Computed values

DFT-r2SCAN gives N on O's site in amorphous InGaZnO4 (cooled at 270 K/ps) (at an O site originally bonded to Ga at 1.87 Å, Zn at 2.03 Å, Zn at 2.05 Å, In at 2.26 Å, Fermi level at the conduction band minimum, against ½N2 and ½O2) (remark: a learned potential made the glass; not checked against measurements, and a related check on crystals missed; a single hole may be bound too weakly; one site in one model) a formation energy (charge 0) of 4.62 eV.